First-principles data

According to r²SCAN, tetragonal LiZn2InO4 (I4/mmm, #139) has a ρ of 6.49 g cm⁻³, a signed distance to the hull of all other phases (positive above) of 63 meV per atom and a cohesive energy (E_coh) of 4.00 eV atom⁻¹. According to r2SCAN+rVV10, rhombohedral NaBi2Te4 (R-3m, #166) has a net magnetization of 0.00 μB per atom.